Computed values

## Nb₂W₂CN₃ (Pm), Mo substitutional on W (next to 2 C and 4 N), 1 in 6
r²SCAN+rVV10 results
remark: doubtful: it includes the strain energy of another functional's geometry
substitutional energy: -0.3 eV

## In₇As₄Sb₃ (P1), Cd substitutional on In (site 2 of 4), 1 in 14
PET-MAD-S 1.6 (machine-learned potential) results
substitutional energy: 0.6 eV

## GaS (R-3m), Cl substitutional on S, under +2.4% of biaxial strain in the (0001) plane, 1 in 32
r²SCAN+D4 results
remark: doubtful
substitutional energy: 1.4 eV

## In2Ga4P3As3 (P3m1), Mg substituting for In (next to 4 As), 1 in 6
PBE+D3(BJ) results
remark: doubtful: it includes the strain energy of another functional's geometry
substitutional energy: -0.4 eV

## WN (P6₃/mmc), Ta substitutional on W (site 2 of 2), 1 in 16
SevenNet-0 (machine-learned potential) results
substitutional energy: -1.2 eV

## La3YAs4 (I4/mmm), Sc substituting for Y, 1 in 4
DFT-PBE results
substitutional energy: 0.9 eV

## In₅AlN₆ (P3m1), O substitutional on N (site 4 of 6), 1 in 24
DFT-PBE results
remark: doubtful
substitutional energy: -2.5 eV

## SrAl₄ (I4/mmm), Zn substitutional on Al (4-fold site), 1 in 20
PET-OMat-S (machine-learned potential) results
substitutional energy: -0.1 eV

## Ti₂HfCN₂ (Imm2), Mo substitutional on Ti (site 1 of 2), 1 in 10
DFT-PBEsol results
substitutional energy: 2.5 eV

## Ge₂SiC₃ (Cm), In substitutional on Ge (3-fold site), 1 in 12
SCAN results
remark: doubtful: it includes the strain energy of another functional's geometry
substitutional energy: 1.4 eV

## chalcopyrite AgInS₂, Pb substitutional on Ag, 1 in 8
TPSS results
remark: doubtful: it includes the strain energy of another functional's geometry
substitutional energy: 0.6 eV

## Hf₂CN (P-3m1), Zr substitutional on Hf, 1 in 18
MACE-MPA-0 (machine-learned potential) results
substitutional energy: 0.2 eV

## KNa₄Cl₅ (C2/m), Cd substitutional on Na (site 1 of 2), 1 in 12
DFT-PBE results
remark: doubtful: it relaxed to a cell whose proportions differ from the given one's by over 8%
substitutional energy: 3.2 eV

## CsCl-type ScAg, Mg substitutional on Ag, 1 in 16
MACE-MPA-0 (machine-learned potential) results
substitutional energy: 0.6 eV

## B2 TiZn, Hf substitutional on Ti, 1 in 16
DFT-PBE results
substitutional energy: 0.1 eV

## GaAl3O6 (R3), Zn substituting for Al (site 1 of 3), 1 in 12
DFT-PBEsol results
substitutional energy: 6.1 eV

## α-ThSi2-type LaSi₂ (I4₁/amd), Ga substitutional on Si, 1 in 20
r²SCAN+SOC results
remark: doubtful: it includes the strain energy of another functional's geometry
substitutional energy: -0.3 eV

## TiSiC₂ (P3m1), Zr substitutional on Ti (site 1 of 2), 1 in 8
vdW-DF-C09 results
remark: doubtful: it includes the strain energy of another functional's geometry
substitutional energy: 0.4 eV

## CuPt-type Ga₂AsSb, Al substitutional on Ga (next to 3 As and 1 Sb), 1 in 14
DFT-PBE results
remark: doubtful: it includes the strain energy of another functional's geometry
substitutional energy: -0.2 eV

## rock-salt LiCl (Fm-3m), Mg substitutional on Li, 1 in 16
DFT-PBE results
remark: doubtful: it includes the strain energy of another functional's geometry
substitutional energy: 3.2 eV

## Zn₃SSe₂ (P3m1), Cl substitutional on Se (site 1 of 2), 1 in 8
MACE-MPA-0 (machine-learned potential) results
substitutional energy: 0.2 eV

## BaAlSi (P-6m2), La substitutional on Ba, 1 in 8
DFT (r2SCAN) results
substitutional energy: -0.4 eV

## GaAl₅N₄As₂ (P3m1), O substitutional on N (site 1 of 4), 1 in 16
MACE-MPA-0 (machine-learned potential) results
substitutional energy: -1.3 eV

## InGa₂N₃ (Cmc2₁), Al substitutional on In, 1 in 4
revPBE+D3(BJ) results
remark: doubtful: it includes the strain energy of another functional's geometry
substitutional energy: -2.8 eV

## ZrN (P63/mmc), B substituting for N, under +0.8% of biaxial strain in the (0001) plane, 1 in 18
vdW-DF-C09 results
remark: doubtful: it includes the strain energy of another functional's geometry
substitutional energy: 3.8 eV

## Hf₂CuZnSi₄ (P-4m2), Ga substitutional on Zn, 1 in 4
DFT-PBEsol results
substitutional energy: 0.3 eV

## Sc₂TeSe (P3m1), S substitutional on Te (site 2 of 3), 1 in 9
DFT (LDA) results
remark: doubtful: it includes the strain energy of another functional's geometry
substitutional energy: -1.8 eV

## GaAl2N3 (Cm), Pb substituting for Al (site 4 of 4), 1 in 12
PET-OMat-S+D3(BJ) (machine-learned potential) results
substitutional energy: 6.1 eV

## Li₂TaNbS₆ (Pmc2₁), W substitutional on Ta, 1 in 4
PET-OMat-S (machine-learned potential) results
substitutional energy: 1.7 eV

## Fe₆PtNi (Fm-3m), Pd substitutional on Ni, 1 in 4
DFT-PBE results
substitutional energy: -0.1 eV

## GaAl2P2As (P3m1), Hg substituting for Al (next to 3 As and 1 P), 1 in 8
PBE+D3 results
remark: doubtful: the cell isn't fully relaxed
substitutional energy: 2.0 eV

## Si2GeO6 (C2), Ag substituting for Ge, 1 in 4
DFT-PBE results
substitutional energy: 8.3 eV